{"compound": "zincblende boron nitride", "system": "carbon-vacancy pair (C_B–V_B), charge +1, spin 3/2, about Cs symmetry, nucleus: B with 4 N at 1.52 to 1.59 Å, 4.08 Å from the atom with the most spin, mean of 2 alike", "method": "HSE", "remark": "in a test radical the isotropic part was over 25% off the all-electron value", "¹¹B Fermi contact term A_iso [MHz]": -6.62, "dipolar hyperfine coupling T of ¹¹B (A∥ = a_iso + 2T) [MHz]": 1.06}